Crystal; Symmetry; Method; Cell volume per atom [Å³/atom]
ordered Hg0.2Zn0.8S0.4Te0.6; No. 160; PBEsol; 25.5